Simulation summary

Task: estimate the r2SCAN+D3(BJ) result for HfS₃Se₅Zr₃ (Cm) (under 2 GPa).
Answer: computed band gap 0.53 eV

Task: estimate the MS0 result for Fe5Ga (C2/m) (spins ferromagnetic).
Answer: density of states within about 0.2 eV of the Fermi level 0.484 states/eV per atom, spin polarisation near the Fermi level 19.38 % and largest spin moment on one atom 2.404 μB